When CuPt-ordered In₂PAs is calculated with GGA-PBE (remark: doubtful: it includes the strain energy of another functional's geometry), the total-energy difference E − E_P3m1 is -7.32 meV atom⁻¹.